LuTaSe4 [P2/c] | HSE06 hybrid DFT (remark: without LO-TO splitting) | highest optical phonon frequency at Γ 272 cm⁻¹
SbTe5 [P2/m], (001) biaxial strain, ε = +1% | r2SCAN meta-GGA | density of states within about 0.2 eV of the Fermi energy 0.440 states/eV per atom | total energy per atom referenced to zero strain 0.736 meV per atom | avg. in-plane stress (+ = tension) 0.361 GPa